First-principles data

interstitial N2 in a-InGaZnO with In:Ga:Zn = 1:1:4, E_F = E_CBM, with respect to N2(g), site bordering a void, geometry at charge 0: N2 molecule, both N atoms without metal bonds
functional: HSE06 (relaxed in HSE06)
remark: a learned potential made the glass; not checked against measurements; without dispersion; one site in one model
defect formation energy E^f[X^q] for q = 0: 1.24 eV